Calculations on a Ti-on-Hf substitution in hafnium tritelluride (P21/m) (1 out of 8) with r²SCAN (remark: doubtful: it includes the strain energy of another functional's geometry) yield a substitutional energy of 0.65 eV.

Calculations on a (001)-oriented germanium dioxide surface (Pnma) (12.2-Å-thick slab) with r2SCAN+rVV10 yield a VBM depth below vacuum of 7.52 eV.

With r²SCAN, we obtain for a neutral C vacancy (site 4 of 5) in WNbSi3C5 (P3m1) (supercell of 40 atoms) a density of states N(E) averaged over approximately EF ± 0.4 eV of 0.236 states/eV per atom.

With PBEsol, we obtain for a (100)-oriented ReCs3O4 surface (I-42m) (6.7-Å-thick slab) a VBM depth below vacuum of 2.69 eV.

With r²SCAN, we obtain for a neutral Mo vacancy (next to 4 Mo and 12 V) in HfV8Mo3 (P3m1) (36-atom cell) a density of states N(E) averaged over approximately EF ± 0.4 eV of 1.022 states/eV per atom.

With optPBE-vdW, we obtain for a Pb-on-Ge substitution in copper germanium telluride (Cm) (1 out of 5) a density of states N(E) averaged over approximately EF ± 0.4 eV of 0.292 states/eV per atom.

Calculations on Hf4RhIn (P4/mmm) with PET-OMat-S (machine-learned potential) yield a bulk modulus B0 of 114 GPa.

With HSE03, we obtain for CuAuSn (I4/mmm) a density of states N(E) averaged over approximately EF ± 0.2 eV of 0.261 states/eV per atom.